Simulation summary

BaHg2 [#15], fixed BaZn2 cell
functional: GGA-PBEsol
mean nearest-neighbour (NN) spacing: 2.888 angstrom
average distance from the Hg site to its 4 nearest neighbors: 2.773 angstrom

ZrPdSb [Pnma]
functional: GGA-PBEsol
formation enthalpy: -0.8 eV per atom